Si<sub>2</sub>Cl<sub>6</sub> adsorbed on fluorinated rutile TiO<sub>2</sub>(110) with 5.2 terminal and 5.2 bridging F per nm² (intact molecule, surface coverage 0.87 nm^-2) was studied in r2SCAN+rVV10 (remark: the surface is metastable, as it has a lower form; at best metastable, as a reacted form is lower in r2SCAN+rVV10), where its adsorbate net charge from Bader analysis equals 0.05 e and its vacuum-level change caused by the adsorbate equals -0.01 eV.